Calculations on Cs$_{3}$Bi (space group Fm$\bar{3}$m) with r2SCAN+rVV10 yield a shear modulus of 5 GPa and a Young's modulus E of 14 GPa.
With DFT (PBE), we obtain for V2CN (space group R-3m) a shear modulus of 178 GPa and a Young's modulus E of 446 GPa.